DFT results

crystal & symmetry & system & theory & ΔV/V_0 [%] \\
\hline
GeSe2 & No. 122 & at 4 gigapascals & HSE06 & -15.43 \\